r2SCAN gives ScB₃O₆ in C2 a me* of 2.80 mₑ. r2SCAN gives NaLi₃Pa₂Se₆ in C2/m an E_hull of 42 meV per atom, an atomisation energy per atom of 4.34 eV atom⁻¹, a calculated density of 5.60 g/cm^3 and an E_form (SOC) of -1.529 eV atom⁻¹.